Relaxed structures from a DFT study of the etch step (*Ge)2(*GeI)GeI + Br(g) → (*Ge)2GeIBr + *GeI• (Br• breaking the Ge-Ge dimer bond) on Ge(100)-(2×1), with one I on each dimer atom

They can include metastable forms and reference structures, such as a clean host or a free molecule. Learned potentials proposed many of the starting structures, and made any amorphous part.

A slab (BrGe56H16I8), relaxed in r2SCAN+rVV10 with the first 32 atoms held:
81
Lattice="11.3135 0 0 0 11.3135 0 0 0 27.5" pbc="T T F"
H 3.677 0.849 6.007
H 9.331 0.846 6
H 4.808 1.98 6.007
H 10.467 1.982 6
H 0.846 3.674 6
H 6.505 3.677 6.007
H 1.982 4.811 6
H 7.637 4.808 6.007
H 3.674 6.503 6
H 9.334 6.505 6.007
H 4.811 7.639 6
H 10.465 7.637 6.007
H 0.849 9.334 6.007
H 6.503 9.331 6
H 1.98 10.465 6.007
H 7.639 10.467 6
Ge 2.828 0 6.937
Ge 8.485 0 6.937
Ge 0 2.828 6.937
Ge 5.657 2.828 6.937
Ge 2.828 5.657 6.937
Ge 8.485 5.657 6.937
Ge 0 8.485 6.937
Ge 5.657 8.485 6.937
Ge 1.414 1.414 8.352
Ge 7.071 1.414 8.352
Ge 4.243 4.243 8.352
Ge 9.899 4.243 8.352
Ge 1.414 7.071 8.352
Ge 7.071 7.071 8.352
Ge 4.243 9.899 8.352
Ge 9.899 9.899 8.352
Ge 11.294 0.019 9.756
Ge 2.811 2.848 9.761
Ge 8.506 2.808 9.762
Ge 0.018 5.64 9.76
Ge 5.639 5.675 9.758
Ge 2.848 8.466 9.764
Ge 8.465 8.504 9.762
Ge 5.675 11.294 9.76
Ge 4.245 1.414 11.096
Ge 7.071 4.244 11.095
Ge 9.898 7.069 11.098
Ge 1.41 9.904 11.094
Ge 9.904 1.41 11.244
Ge 1.415 4.246 11.241
Ge 4.248 7.068 11.244
Ge 7.065 9.896 11.246
Ge 2.824 0.005 12.468
Ge 5.656 2.834 12.469
Ge 8.484 5.654 12.472
Ge 11.312 8.488 12.467
Ge 0.006 2.83 12.706
Ge 2.834 5.655 12.711
Ge 5.658 8.478 12.72
Ge 8.485 11.31 12.707
Ge 1.481 1.357 14.02
Ge 7.011 1.481 14.006
Ge 4.321 4.187 14.02
Ge 9.83 4.291 14.01
Ge 7.121 6.974 14.024
Ge 1.364 7.152 14.002
Ge 9.953 9.826 14.018
Ge 4.145 9.942 14.004
Ge 10.809 6.169 15.247
Ge 5.14 0.497 15.251
Ge 3.379 2.296 15.288
Ge 7.935 3.373 15.288
Ge 9.014 7.934 15.293
Ge 2.288 9.008 15.341
Ge 0.523 10.789 15.266
Ge 6.156 5.142 15.36
I 11.278 0.076 17.639
I 0.138 5.57 17.594
I 5.736 11.143 17.588
I 2.997 2.798 17.718
I 8.413 2.868 17.703
I 5.583 5.874 17.719
I 8.557 8.379 17.716
I 2.905 8.489 17.724
Br 4.865 7.637 20.092

A slab (BrGe56H16I8), relaxed in r2SCAN+rVV10 with the first 32 atoms held:
81
Lattice="11.3135 0 0 0 11.3135 0 0 0 27.5" pbc="T T F"
H 3.677 0.849 6.007
H 9.331 0.846 6
H 4.808 1.98 6.007
H 10.467 1.982 6
H 0.846 3.674 6
H 6.505 3.677 6.007
H 1.982 4.811 6
H 7.637 4.808 6.007
H 3.674 6.503 6
H 9.334 6.505 6.007
H 4.811 7.639 6
H 10.465 7.637 6.007
H 0.849 9.334 6.007
H 6.503 9.331 6
H 1.98 10.465 6.007
H 7.639 10.467 6
Ge 2.828 0 6.937
Ge 8.485 0 6.937
Ge 0 2.828 6.937
Ge 5.657 2.828 6.937
Ge 2.828 5.657 6.937
Ge 8.485 5.657 6.937
Ge 0 8.485 6.937
Ge 5.657 8.485 6.937
Ge 1.414 1.414 8.352
Ge 7.071 1.414 8.352
Ge 4.243 4.243 8.352
Ge 9.899 4.243 8.352
Ge 1.414 7.071 8.352
Ge 7.071 7.071 8.352
Ge 4.243 9.899 8.352
Ge 9.899 9.899 8.352
Ge 11.303 0.004 9.773
Ge 2.817 2.833 9.75
Ge 8.52 2.792 9.751
Ge 0.012 5.653 9.751
Ge 5.622 5.693 9.752
Ge 2.838 8.482 9.773
Ge 8.468 8.495 9.758
Ge 5.674 11.303 9.757
Ge 7.07 4.242 11.049
Ge 4.226 1.395 11.124
Ge 9.917 7.089 11.127
Ge 1.415 4.243 11.19
Ge 1.413 9.899 11.164
Ge 7.071 9.9 11.217
Ge 9.894 1.387 11.253
Ge 4.247 7.098 11.253
Ge 5.653 2.866 12.438
Ge 8.489 5.616 12.439
Ge 0.049 2.805 12.637
Ge 2.781 5.681 12.64
Ge 11.291 8.506 12.575
Ge 2.851 11.293 12.572
Ge 5.659 8.536 12.701
Ge 8.482 11.264 12.702
Ge 6.893 1.392 13.932
Ge 4.216 4.174 13.925
Ge 9.927 4.307 13.926
Ge 7.249 7.095 13.928
Ge 1.482 1.395 14.066
Ge 1.347 7.091 14.072
Ge 4.178 9.91 14.175
Ge 9.96 9.889 14.178
Ge 8.413 2.806 15.141
Ge 5.733 5.675 15.132
Ge 3.352 2.392 15.34
Ge 10.79 6.092 15.339
Ge 5.069 0.539 15.374
Ge 9.07 7.944 15.377
Ge 2.219 8.946 15.403
Ge 0.607 10.856 15.394
Br 7.077 4.25 16.648
I 9.048 1.241 16.99
I 5.059 7.232 16.973
I 3.283 3.571 17.595
I 10.872 4.906 17.588
I 1.099 0.411 17.773
I 1.714 8.096 17.789
I 8.692 8.517 17.816
I 5.426 11.263 17.812

A slab (BrGe56H16I8, net moment 1 μB), relaxed in r2SCAN+rVV10 with the first 32 atoms held:
81
Lattice="11.3135 0 0 0 11.3135 0 0 0 27.5" pbc="T T F"
H 3.677 0.848 6.007
H 9.331 0.846 6
H 4.808 1.98 6.007
H 10.467 1.982 6
H 0.846 3.674 6
H 6.505 3.677 6.007
H 1.982 4.811 6
H 7.637 4.808 6.007
H 3.674 6.503 6
H 9.334 6.505 6.007
H 4.811 7.639 6
H 10.465 7.637 6.007
H 0.848 9.334 6.007
H 6.503 9.331 6
H 1.98 10.465 6.007
H 7.639 10.467 6
Ge 2.828 0 6.937
Ge 8.485 0 6.937
Ge 0 2.828 6.937
Ge 5.657 2.828 6.937
Ge 2.828 5.657 6.937
Ge 8.485 5.657 6.937
Ge 0 8.485 6.937
Ge 5.657 8.485 6.937
Ge 1.414 1.414 8.352
Ge 7.071 1.414 8.352
Ge 4.243 4.243 8.352
Ge 9.899 4.243 8.352
Ge 1.414 7.071 8.352
Ge 7.071 7.071 8.352
Ge 4.243 9.899 8.352
Ge 9.899 9.899 8.352
Ge 0.005 5.642 9.735
Ge 5.672 11.308 9.735
Ge 11.289 0.024 9.764
Ge 2.828 2.846 9.783
Ge 8.511 2.803 9.754
Ge 5.634 5.68 9.764
Ge 2.844 8.47 9.752
Ge 8.468 8.486 9.784
Ge 4.308 1.426 11.131
Ge 7.077 4.236 11.085
Ge 9.887 7.005 11.132
Ge 1.415 9.899 11.092
Ge 1.386 4.269 11.21
Ge 4.231 7.082 11.242
Ge 7.045 9.928 11.21
Ge 9.895 1.419 11.256
Ge 0.006 8.445 12.446
Ge 2.868 11.307 12.446
Ge 5.764 2.829 12.542
Ge 8.484 5.549 12.542
Ge 8.424 0.024 12.682
Ge 11.289 2.89 12.682
Ge 2.774 5.687 12.671
Ge 5.627 8.54 12.671
Ge 1.497 1.402 13.886
Ge 4.23 4.148 13.908
Ge 7.165 7.084 13.908
Ge 9.911 9.816 13.886
Ge 1.338 7.161 14.071
Ge 4.152 9.976 14.07
Ge 7.134 1.525 14.179
Ge 9.788 4.179 14.179
Ge 0.446 10.867 15.023
Ge 5.668 5.645 15.143
Ge 3.341 2.298 15.244
Ge 9.015 7.972 15.244
Ge 5.16 0.547 15.259
Ge 10.766 6.152 15.259
Ge 2.188 9.125 15.319
Ge 8.706 2.606 16
Br 4.35 6.963 16.527
I 6.886 4.427 17.043
I 10.806 0.504 17.163
I 2.859 2.977 17.617
I 8.335 8.453 17.617
I 5.725 0.113 17.67
I 11.201 5.59 17.67
I 2.185 9.131 17.874
I 8.801 2.512 18.996

A slab (BrGe56H16I8), relaxed in r2SCAN+rVV10 with the first 32 atoms held:
81
Lattice="11.3135 0 0 0 11.3135 0 0 0 27.5" pbc="T T F"
H 3.677 0.849 6.007
H 9.331 0.846 6
H 4.808 1.98 6.007
H 10.467 1.982 6
H 0.846 3.674 6
H 6.505 3.677 6.007
H 1.982 4.811 6
H 7.637 4.808 6.007
H 3.674 6.503 6
H 9.334 6.505 6.007
H 4.811 7.639 6
H 10.465 7.637 6.007
H 0.849 9.334 6.007
H 6.503 9.331 6
H 1.98 10.465 6.007
H 7.639 10.467 6
Ge 2.828 0 6.937
Ge 8.485 0 6.937
Ge 0 2.828 6.937
Ge 5.657 2.828 6.937
Ge 2.828 5.657 6.937
Ge 8.485 5.657 6.937
Ge 0 8.485 6.937
Ge 5.657 8.485 6.937
Ge 1.414 1.414 8.352
Ge 7.071 1.414 8.352
Ge 4.243 4.243 8.352
Ge 9.899 4.243 8.352
Ge 1.414 7.071 8.352
Ge 7.071 7.071 8.352
Ge 4.243 9.899 8.352
Ge 9.899 9.899 8.352
Ge 0.015 5.649 9.748
Ge 11.302 0.005 9.774
Ge 2.815 2.834 9.75
Ge 8.522 2.79 9.751
Ge 5.621 5.695 9.753
Ge 2.835 8.484 9.772
Ge 8.471 8.496 9.758
Ge 5.674 11.301 9.754
Ge 7.073 4.24 11.042
Ge 4.225 1.393 11.12
Ge 9.924 7.088 11.122
Ge 1.412 4.241 11.197
Ge 1.411 9.9 11.163
Ge 7.075 9.904 11.219
Ge 9.894 1.388 11.258
Ge 4.243 7.103 11.253
Ge 5.655 2.864 12.426
Ge 8.501 5.609 12.425
Ge 0.048 2.802 12.65
Ge 2.775 5.685 12.642
Ge 11.293 8.507 12.576
Ge 2.846 11.295 12.567
Ge 5.661 8.542 12.696
Ge 8.485 11.266 12.713
Ge 6.901 1.413 13.933
Ge 4.23 4.184 13.905
Ge 9.915 4.301 13.935
Ge 7.26 7.091 13.897
Ge 1.479 1.381 14.075
Ge 1.357 7.108 14.077
Ge 4.174 9.912 14.163
Ge 9.984 9.903 14.183
Ge 5.754 5.672 15.118
Ge 8.392 2.83 15.187
Ge 5.073 0.548 15.346
Ge 3.354 2.399 15.302
Ge 10.788 6.105 15.314
Ge 9.06 7.948 15.337
Ge 2.246 8.942 15.431
Ge 0.629 10.852 15.453
Br 4.917 7.202 16.635
I 9.153 1.186 16.932
I 7.043 4.283 16.96
I 3.198 3.589 17.54
I 10.894 4.991 17.596
I 1.889 8.073 17.837
I 8.521 8.436 17.759
I 5.456 11.296 17.779
I 1.151 0.363 17.858

A slab (BrGe56H16I8, net moment 1 μB), relaxed in r2SCAN+rVV10 with the first 32 atoms held:
81
Lattice="11.3135 0 0 0 11.3135 0 0 0 27.5" pbc="T T F"
H 3.677 0.849 6.007
H 9.331 0.846 6
H 4.808 1.98 6.007
H 10.467 1.982 6
H 0.846 3.674 6
H 6.505 3.677 6.007
H 1.982 4.811 6
H 7.637 4.808 6.007
H 3.674 6.503 6
H 9.334 6.505 6.007
H 4.811 7.639 6
H 10.465 7.637 6.007
H 0.849 9.334 6.007
H 6.503 9.331 6
H 1.98 10.465 6.007
H 7.639 10.467 6
Ge 2.828 0 6.937
Ge 8.485 0 6.937
Ge 0 2.828 6.937
Ge 5.657 2.828 6.937
Ge 2.828 5.657 6.937
Ge 8.485 5.657 6.937
Ge 0 8.485 6.937
Ge 5.657 8.485 6.937
Ge 1.414 1.414 8.352
Ge 7.071 1.414 8.352
Ge 4.243 4.243 8.352
Ge 9.899 4.243 8.352
Ge 1.414 7.071 8.352
Ge 7.071 7.071 8.352
Ge 4.243 9.899 8.352
Ge 9.899 9.899 8.352
Ge 0.005 5.644 9.734
Ge 5.67 11.308 9.734
Ge 11.288 0.025 9.76
Ge 2.828 2.847 9.784
Ge 8.509 2.805 9.757
Ge 5.636 5.678 9.764
Ge 2.845 8.468 9.752
Ge 8.467 8.485 9.784
Ge 4.31 1.428 11.132
Ge 7.076 4.238 11.093
Ge 9.885 7.003 11.132
Ge 1.413 9.9 11.086
Ge 1.39 4.276 11.209
Ge 4.234 7.079 11.242
Ge 7.038 9.924 11.209
Ge 9.895 1.418 11.254
Ge 0.007 8.447 12.44
Ge 2.867 11.306 12.44
Ge 5.762 2.828 12.55
Ge 8.485 5.551 12.55
Ge 8.417 0.021 12.673
Ge 11.292 2.897 12.673
Ge 2.78 5.69 12.678
Ge 5.624 8.534 12.678
Ge 1.506 1.417 13.873
Ge 4.228 4.145 13.924
Ge 7.168 7.086 13.924
Ge 9.897 9.807 13.873
Ge 1.339 7.171 14.072
Ge 4.142 9.975 14.072
Ge 7.139 1.519 14.176
Ge 9.795 4.174 14.176
Ge 0.421 10.893 14.983
Ge 5.67 5.644 15.151
Ge 5.167 0.535 15.25
Ge 3.348 2.285 15.259
Ge 10.778 6.146 15.25
Ge 9.029 7.965 15.259
Ge 2.158 9.155 15.326
Ge 8.706 2.607 16
Br 6.904 4.41 16.757
I 4.349 6.964 16.83
I 10.715 0.6 17.084
I 5.735 0.005 17.64
I 11.306 5.578 17.64
I 2.904 2.881 17.662
I 8.432 8.409 17.662
I 2.039 9.274 17.896
I 8.683 2.636 18.872
